DFT results

Crystal; Space group; Theory; Remark; Highest optical phonon frequency at Γ [cm^-1]
Zr4TiZn; P4/mmm; LDA; without LO-TO splitting; 231